TiF$_{4}$(ads) + AlI$_{2}$(ads) → AlFI$_{2}$(ads) + TiF$_{3}$(ads) on Al-terminated γ-TiAl(110) | harmonic transition-state theory on RPBE//rev-vdW-DF2 (remark: may include the slab's own magnetism) | lg(k$_{rev}$/s⁻¹) at 300 °C, site-normalised, unit coverages 11.2
gas-phase reaction SiH3OCH(CH3)2 → SiHOCH(CH3)2 + H2 | ωB97M(2)//PBE0-D3(BJ) (remark: not checked against measurements) | ΔH$_{rxn}$ at 298 K 176.0 kJ mol⁻¹
ZrO$_{2}$ (polar orthorhombic Pca2₁) doped with Al on 6.25% of the cation sublattice and charge-balanced by vacancies on 1.56% of O sites, (001) film at +2% biaxial strain, one quasi-random Zr30Al2O63 cell, uniform polarization reversal with oxygen crossing the cation planes, through Pbcm | r2SCAN+rVV10 (remark: this method missed its lab check; the polar phase is strongly distorted; real films switch at far lower fields) | intrinsic coercive field from the maximum slope of the switching path, forward 15.6 MV/cm | backward intrinsic coercive field (maximum-slope estimate from the switching path) 17.4 MV/cm
TiN(001)/a-HfO$_{2}$/TiN(001) stack with 5.2 extra O atoms per nm², O atom (bonded to 1 Al at 1.90 Å, 1 Ti at 1.92 Å and 1 Hf at 2.09 Å; bonded to the added Al; 1.5 Å into the amorphous HfO2 from the electrode's outer plane) at Al on N's site (0.7 Å outside the electrode's outer plane) in a stack | PBEsol ΔSCF on r2SCAN geometries (remark: atoms' shifts narrowly missed their lab check; one small model of the interface; the stack has a lower, rebuilt form; includes a wider rearrangement of the stack; atoms move off their sites; the shift's zero is unsure by a few tenths of an eV) | O 1s binding energy minus its average over sites 3 to 5.5 Å from the metal in amorphous HfO$_{2}$ without the defect 0.14 eV | O 1s binding-energy shift excluding final-state screening, referenced to the average 3 to 5.5 Å from the metal in amorphous HfO$_{2}$ without the defect 0.62 eV | screening part of the O 1s XPS chemical shift, measured from the mean line position 3–5.5 Å away from the metal in amorphous HfO$_{2}$ with the defect absent -0.48 eV
N$_{2}$H$_{4}$* → 2 NH$_{2}$* on O-precovered Ru(0001) (11.8 O/nm²), 1.02 nm² cell | optB88-vdW//rev-vdW-DF2 (remark: the same calculation in rev-vdW-DF2 missed its lab check on clean surfaces' barriers; the layer rearranges into a higher form than its reference, and a lower one may exist; any barrier to entering the layer is left out) | E$_{a}$,app (from the gas-phase reactant) -0.52 eV
beta-silicon nitride (#176), C–H defect pair (C$_{\mathrm{Si}}$–H$_{\mathrm{i}}$), charge +1, atom: N with 1 C at 1.37 Å and 2 Si at 1.82 Å, 1.4 Å from the defect | DFT-r2SCAN | ground-state partial charge on nitrogen from Bader analysis -1.85 e | change in N Bader charge relative to the perfect crystal 0.46 e
Cu$_{2}$O(100) with 5.6 bridging OH/nm² (model of native copper oxide), reaction O-H* + MoCp2H2 → O-MoH(C5H5)2* + H2 (MoCp2H2 = bis(cyclopentadienyl)dihydridomolybdenum), 1.43 nm² cell | r2SCAN+rVV10 (remark: not checked against measurements) | ΔE$_{rxn}$ (separated reactants → separated products) -0.35 eV
Si$_{0.5}$Ge$_{0.5}$(100)-(2×1) surface, each dimer atom capped by one H, etch step (*Ge)(*GeH)(*Si)SiH + H2O2(g) → (*Ge)(*Si)SiH(OH) + *GeH(OH) (H2O2 breaking the Si-Ge dimer bond), at a site where one Si atom starts bonded to H at 1.49, Si at 2.36, Ge at 2.40, Ge at 2.45 Å, 1.22 nm² cell | r2SCAN+rVV10 (remark: one random arrangement of the alloy) | d_Si-O (new bond, product) 1.63 Å | d_Ge-O (new bond, product) 1.83 Å
amorphous InGaZnO$_{4}$ with a low mass density of 5.24 g cm⁻³, Ga atom (neighbours O at 1.84, 1.85, 1.89 and 1.97 Å; nearest metal In at 3.06 Å; 1.76 Å from the defect) at an O vacancy (charge +1; the missing O was bonded to 2 Ga and 1 Zn; nearest metals Ga at 1.8 Å, Ga at 1.8 Å, Zn at 2.2 Å, Ga at 3.2 Å and In at 3.4 Å) | DFT-r2SCAN (remark: a learned potential made the glass; this form is never the stable one in HSE06) | integrated s spin density within the atom's PAW sphere 0.017 electrons | p component of the local spin magnetization in the PAW sphere 0.025 electrons | d-orbital spin population in the atom's PAW sphere 0.011 electrons
gaseous CH2FCHF, name: 1,2-difluoroethyl radical | ωB97X-D3(BJ) | shortest C–F bond length 1.338 Å | longest C–F bond distance 1.409 Å | distance between the C atoms 1.470 Å | shortest C–H bond length 1.084 Å | longest C–H bond distance 1.093 Å
Σ11 (332) STGB with a [1$\bar{1}$0] tilt axis in fcc Ir | DFT-r2SCAN (remark: not checked against measurements) | separation work 4.09 J m⁻²
molybdenum phosphide (#187), Ru dopant on a P site (RuP) | PBEsol on r2SCAN geometries (remark: not checked against measurements) | solution energy of Ru relative to bulk Ru and bulk P 4.74 eV
60°-misoriented asymmetric ($\bar{9}$ 3 4)/($\bar{5}$ $\bar{1}$ 20) grain boundary in C11b-phase WSi$_{2}$ | r2SCAN + Landauer transport (remark: this method missed its lab check on pure metals' clean boundaries; a form of nearly equal energy has another resistance; sensitive to the cell, as the crystal has few channels) | Sharvin-corrected specific resistance 15.3 fΩ m² | mean electron reflectivity seen from the ($\bar{9}$ 3 4) grain 66.7 % | mean electron reflectivity seen from the ($\bar{5}$ $\bar{1}$ 20) grain 71.3 % | conductance per area from the Landauer formula 0.04508 ×10¹⁵ S/m²
zirconium trialuminide (#221), Cl interstitial (Cl$_{\mathrm{i}}$) | DFT-PBEsol (remark: not checked against measurements) | ΔE$_{f}$ relative to the most stable Cl site (Al-rich limit set by E$_{f}$ = 0 for a native defect) 3.63 eV | ΔE$_{f}$ relative to the most stable Cl site (Zr-rich limit set by E$_{f}$ = 0 for a native defect) 2.49 eV | formation energy above that of the most favorable Cl site, for chemical potentials at the middle of their allowed range 2.95 eV
fragmentation of gaseous Zr(NCO)$_{4}$ into Zr(NCO)$_{3}$ and NCO⁻ upon electron capture | PBE0-D3(BJ)//ωB97X-D3(BJ) (remark: not checked against measurements) | reaction threshold energy from thermochemistry at 0 K 1.70 eV
the reaction Al(C2H5)Cl* → AlCl* + C2H5* on Al/Sc-terminated Al3Sc(111) | rev-vdW-DF2 (remark: this method puts whole depositions too far uphill) | energy change of the surface reaction, each species adsorbed on its own 0.33 eV
non-crystalline Al$_{2}$O$_{3}$, one N2 molecule | transition-state theory on r2SCAN on r2SCAN+rVV10 geometries (remark: not checked against measurements; a learned potential made the glass; for the intact gas, which may also react with the glass; uncertain by an order of magnitude or more; a real film may be far more permeable; in some cells a lower path may be missing, or the gas is partly an ion, which semilocal DFT favours, or one of the path's saddles is unconfirmed, so the barrier may be too low, or the gas only turns or shifts at the saddle) | log₁₀[P/(mol m⁻¹ s⁻¹ Pa⁻¹)] for the dilute gas at 25 °C, 5-cell median -108.1 | log₁₀[P/(mol m⁻¹ s⁻¹ Pa⁻¹)] for the dilute gas at 200 °C, 5-cell median -74.1 | log₁₀[P/(mol m⁻¹ s⁻¹ Pa⁻¹)] for the dilute gas at 400 °C, 5-cell median -56.9
gaseous AlC3Cl2H9OSi, the monomer of Al2(OSiMe3)2Cl4, from the crystal with space group P21/c, 2 formula units per primitive cell | rev-vdW-DF2 | permanent electric dipole moment (μ) 1.96 D
gas-phase ion-pair formation e⁻ + CH2SiMe3 → SiMe3⁺ + CH2⁻ + e⁻, parent molecule: trimethylsilylmethyl radical | CCSD(T)//ωB97X-D3(BJ) (remark: not checked against measurements) | reaction threshold energy from thermochemistry at 0 K 9.96 eV
4H-SiC (0001) surface with the remaining sites H-covered, reaction BH3(g) → BH2* + H* (dissociative adsorption) at two neighbouring top atoms (bare Si and bare Si), 0.98 nm² cell | HSE06-D3(BJ)//r2SCAN+rVV10 (remark: not checked against measurements; its electronic state is in doubt) | overall reaction energy, from the separated reactants to the product -3.09 eV
HCl on hydroxylated wz-ZnO(10$\bar{1}$0) (3.0 terminal OH, 3.0 bridging OH, 3.0 H$_{2}$O per nm²), coverage 0.75 per nm², intact | rev-vdW-DF2//r2SCAN+rVV10 (remark: not checked against measurements; at best metastable, as a reacted form is lower in r2SCAN+rVV10) | ΔE$_{ads}$ (negative means binding) -0.45 eV
a-Si$_{3}$N$_{4}$ [4.3 NH$_{2}$ + 4.3 NH per nm²] in comparison with a-SiO$_{2}$ [4.1 OH per nm²], initial uptake of Hf(NO3)4 with no inhibitor, precursor at 10 Pa | transition-state theory on HSE06-D3(BJ)//r2SCAN+rVV10 (no better than guessing on published processes) (remark: r2SCAN+rVV10 missed its lab check on sticking probabilities; first steps on ideal surfaces, not a film's selectivity; one patch of a glass that a learned potential made; the slab has a lower form; this approach missed its lab check on selectivity; uptake on Si3N4 may be too high) | log10(R_Si$_{3}$N$_{4}$/R_SiO$_{2}$) for uptake at 150 °C 3.4 | log10(R_Si$_{3}$N$_{4}$/R_SiO$_{2}$) for uptake at 250 °C 3.4 | log10(R_Si$_{3}$N$_{4}$/R_SiO$_{2}$) for uptake at 350 °C 2.7
clean Cu(111) surface, HfCl4 adsorbed on a full inhibitor layer of butyl(dimethylamino)dimethylsilane (bound by SiMe2(nBu)(NMe2) → SiC8H20N* + ½ H2; 1.3 per nm²), less one molecule per cell,, 1.48 nm² cell, gas at 10 Pa | transition-state theory on r2SCAN+rVV10 (remark: not checked against measurements; with estimated vibrations) | log10 of the equilibrium fractional coverage by the intact molecule at 250 °C, ignoring reactions 0.0
AlMe3 adsorbed on amorphous SiO2 with 4.1 Si-CH3 per nm², coverage 0.69 per nm², intact | r2SCAN+rVV10 (remark: one small patch, and a learned potential made the glass; at best metastable, as a reacted form is lower in r2SCAN+rVV10) | surface deformation energy 0.11 eV | molecular deformation energy on adsorption 0.25 eV | adsorbate-surface interaction energy E$_{int}$ at the adsorbed geometry -1.17 eV | dispersion component of the adsorption energy from the nonlocal correlation functional -0.30 eV